Calculated properties

the product complex of the gas-phase protolysis RuCp2 + CH3CH2OH → Ru(CH3CH2O)Cp + CpH, singlet; ωB97X-D3(BJ); entropy with respect to the infinitely separated reactants (298 K, 1 bar): -161.5 J/(mol K); sum of Hirshfeld atomic charges Σq over the fragment from reactant 1: 0.29 e
ligand-exchange intermediate for Mo(CH₂CHCH₂)₄(g) + AlH₃(g) → MoH(CH₂CHCH₂)₃(g) + AlH₂(CH₂CHCH₂)(g), singlet, with both the old and the new bonds; ωB97X-D3(BJ); entropy with respect to the infinitely separated reactants (298 K, 1 bar): -129.4 J/(mol K); Mo···Al separation in the additional bonding contact between the reactants: 3.35 angstrom; MBO(Mo–Al) for the additional bond between reactants 1 and 2: 0.23; sum of Hirshfeld atomic charges Σq over the fragment from reactant 1: 0.16 e
exit-channel complex of the protolysis PtF₆(g) + CH₃SH(g) → Pt(CH₃S)F₅(g) + HF(g), triplet; ωB97X-D3(BJ); entropy with respect to the infinitely separated reactants (298 K, 1 bar): -123.3 J/(mol K); F···S separation in the additional bonding contact between the reactants: 4.22 angstrom; MBO(F–S) for the additional bond between reactants 1 and 2: 0.15; sum of Hirshfeld atomic charges Σq over the fragment from reactant 1: -0.55 e; integrated spin density on the atoms of reactant 1: 1.09
product complex of the gas-phase reaction Hf(CH3O)(MeCp)2(CH3) + HOSiH2OSiH2OH → Hf(OSiH2OSiH2OH)(CH3O)(MeCp)(CH3) + MeCpH, singlet; path: direct proton transfer from the second OH; second reactant: a molecular model of a pair of neighbouring silanols; surface modeled: silica; MeCpH: 1-methylcyclopentadiene; ωB97X-D3(BJ); entropy with respect to the infinitely separated reactants (298 K, 1 bar): -191.3 J/(mol K); Hf···O separation in the additional bonding contact between the reactants: 2.47 angstrom; MBO(Hf–O) for the additional bond between reactants 1 and 2: 0.26; sum of Hirshfeld atomic charges Σq over the fragment from reactant 1: 0.20 e
exit-channel complex of the protolysis NiClI(g) + HI(g) → NiI₂(g) + HCl(g), triplet; ωB97X-D3(BJ); entropy with respect to the infinitely separated reactants (298 K, 1 bar): -111.2 J/(mol K); sum of Hirshfeld atomic charges Σq over the fragment from reactant 1: 0.05 e; integrated spin density on the atoms of reactant 1: 1.82
the reactant complex of the gas-phase ligand exchange Ta(CH3)3Cl2 + GeH4 → TaH(CH3)3Cl + GeH3Cl, singlet; ωB97X-D3(BJ); entropy with respect to the infinitely separated reactants (298 K, 1 bar): -112.4 J/(mol K); sum of Hirshfeld atomic charges Σq over the fragment from reactant 1: 0.00 e
product-side complex on the gas-phase ligand-exchange pathway from GaH₂F + AlH₃ to GaH₃ + AlH₂F, singlet; ωB97X-D3(BJ); entropy with respect to the infinitely separated reactants (298 K, 1 bar): -141.0 J/(mol K); Ga···Al separation in the additional bonding contact between the reactants: 2.56 angstrom; MBO(Ga–Al) for the additional bond between reactants 1 and 2: 0.39; Ga···H separation in the additional bonding contact between the reactants: 1.74 angstrom; MBO(Ga–H) for the additional bond between reactants 1 and 2: 0.46; H···Al separation in the additional bonding contact between the reactants: 1.74 angstrom
the reactant complex of the gas-phase protolysis BCl3 + CH3SH → BCl2SCH3 + HCl, singlet; ωB97X-D3(BJ); entropy with respect to the infinitely separated reactants (298 K, 1 bar): -154.2 J/(mol K); sum of Hirshfeld atomic charges Σq over the fragment from reactant 1: -0.40 e
product complex of the gas-phase protolysis Ru(dmpd)2 + N2H4 → Ru(NH2NH)(dmpd) + Hdmpd, singlet; Hdmpd: 2,4-dimethyl-1,3-pentadiene, dmpd: 2,4-dimethylpentadienyl; ωB97X-D3(BJ); entropy with respect to the infinitely separated reactants (298 K, 1 bar): -165.6 J/(mol K); sum of Hirshfeld atomic charges Σq over the fragment from reactant 1: 0.20 e
the product complex of the gas-phase protolysis InCl2F + HCl → InCl3 + HF, singlet; ωB97X-D3(BJ); entropy with respect to the infinitely separated reactants (298 K, 1 bar): -125.9 J/(mol K); sum of Hirshfeld atomic charges Σq over the fragment from reactant 1: 0.02 e
the product complex of the gas-phase protolysis Rh(MeCp)(chd) + CH3OH → Rh(CH3O)(chd) + MeCpH, singlet; MeCpH: 1-methylcyclopentadiene, chd: 1,3-cyclohexadiene; ωB97X-D3(BJ); entropy with respect to the infinitely separated reactants (298 K, 1 bar): -162.1 J/(mol K); sum of Hirshfeld atomic charges Σq over the fragment from reactant 1: 0.29 e
product-side complex on the gas-phase ligand-exchange pathway from MoH₃Cl₂ + SiH₄ to MoH₄Cl + SiH₃Cl, doublet; ωB97X-D3(BJ); entropy with respect to the infinitely separated reactants (298 K, 1 bar): -141.0 J/(mol K); Mo···Si separation in the additional bonding contact between the reactants: 2.47 angstrom; MBO(Mo–Si) for the additional bond between reactants 1 and 2: 0.67; length of the shorter additional bond between the reactants (Mo-H): 1.89 angstrom; Mo-H Mayer bond index for the shorter of the additional bonds between the reactant fragments: 0.30; Mo···H separation in the longer of the additional bonds joining the reactants: 2.19 angstrom
product-side complex on the gas-phase ligand-exchange pathway from TaCl₅ + In(CH₃)₃ to Ta(CH₃)Cl₄ + In(CH₃)₂Cl, singlet; ωB97X-D3(BJ); entropy with respect to the infinitely separated reactants (298 K, 1 bar): -164.9 J/(mol K); Cl···In separation in the additional bonding contact between the reactants: 2.59 angstrom; MBO(Cl–In) for the additional bond between reactants 1 and 2: 0.39; sum of Hirshfeld atomic charges Σq over the fragment from reactant 1: -0.14 e
the reactant complex of the gas-phase ligand exchange HfHI3 + AlH3 → HfH2I2 + AlH2I, singlet; ωB97X-D3(BJ); entropy with respect to the infinitely separated reactants (298 K, 1 bar): -163.1 J/(mol K); Hf···Al separation in the additional bonding contact between the reactants: 2.62 angstrom; MBO(Hf–Al) for the additional bond between reactants 1 and 2: 0.60; Hf···H separation in the additional bonding contact between the reactants: 2.08 angstrom; MBO(Hf–H) for the additional bond between reactants 1 and 2: 0.37; H···Al separation in the additional bonding contact between the reactants: 1.67 angstrom
product complex of the gas-phase protolysis Ru(CH2CHCH2)2(cod) + HCl → Ru(CH2CHCH2)(cod)Cl + CH3CHCH2, singlet; cod: 1,5-cyclooctadiene; ωB97X-D3(BJ); entropy with respect to the infinitely separated reactants (298 K, 1 bar): -127.3 J/(mol K); sum of Hirshfeld atomic charges Σq over the fragment from reactant 1: 0.28 e
the reactant complex of the gas-phase oxidative addition Rh(EtCp)(CO) + HI → RhH(EtCp)I(CO), singlet; ωB97X-D3(BJ); entropy with respect to the infinitely separated reactants (298 K, 1 bar): -144.0 J/(mol K); sum of Hirshfeld atomic charges Σq over the fragment from reactant 1: -0.16 e
product complex (PC) for the silylation GaF₃(g) + Si₂Cl₆(g) → Ga(SiCl₃)F₂(g) + SiCl₃F(g), singlet; ωB97X-D3(BJ); entropy with respect to the infinitely separated reactants (298 K, 1 bar): -146.6 J/(mol K); sum of Hirshfeld atomic charges Σq over the fragment from reactant 1: -0.25 e
reactant complex of the gas-phase oxidative addition Ru(cod)(CO)2 + H2O → RuH(cod)(OH)(CO)2, singlet; cod: 1,5-cyclooctadiene; ωB97X-D3(BJ); entropy with respect to the infinitely separated reactants (298 K, 1 bar): -138.0 J/(mol K); sum of Hirshfeld atomic charges Σq over the fragment from reactant 1: -0.15 e
the product complex of the gas-phase abstraction TaH3Cp2 + Br → TaH2Cp2 + HBr, doublet; ωB97X-D3(BJ); entropy with respect to the infinitely separated reactants (298 K, 1 bar): -102.6 J/(mol K); sum of Hirshfeld atomic charges Σq over the fragment from reactant 1: 0.20 e; integrated spin density on the atoms of reactant 1: 0.98
the product complex of the gas-phase ligand exchange ScBr3 + In(CH3)3 → Sc(CH3)Br2 + In(CH3)2Br, singlet; ωB97X-D3(BJ); entropy with respect to the infinitely separated reactants (298 K, 1 bar): -171.6 J/(mol K); Br···In separation in the additional bonding contact between the reactants: 2.72 angstrom; MBO(Br–In) for the additional bond between reactants 1 and 2: 0.41; sum of Hirshfeld atomic charges Σq over the fragment from reactant 1: -0.07 e
pre-reaction complex of the gas-phase ligand exchange YCl₃ + SiH₃N(CH₃)₂ → Y(N(CH₃)₂)Cl₂ + SiH₃Cl, singlet; ωB97X-D3(BJ); entropy with respect to the infinitely separated reactants (298 K, 1 bar): -167.2 J/(mol K); sum of Hirshfeld atomic charges Σq over the fragment from reactant 1: -0.32 e
product complex of the gas-phase ligand exchange Ni(CH2CHCH2)Cp + SiCl4 → NiCpCl + SiCl3CH2CHCH2, singlet; ωB97X-D3(BJ); entropy with respect to the infinitely separated reactants (298 K, 1 bar): -169.8 J/(mol K); sum of Hirshfeld atomic charges Σq over the fragment from reactant 1: 0.25 e
reactant complex of the gas-phase abstraction Cu(dmap)2 + CH3 → Cu(CH3N(CH3)CH2C(CH3)O)(dmap) + CH4, singlet; dmap: 1-dimethylamino-2-propoxide; ωB97X-D3(BJ); entropy with respect to the infinitely separated reactants (298 K, 1 bar): -160.1 J/(mol K); Cu···C separation in the additional bonding contact between the reactants: 1.91 angstrom; MBO(Cu–C) for the additional bond between reactants 1 and 2: 0.99; sum of Hirshfeld atomic charges Σq over the fragment from reactant 1: 0.08 e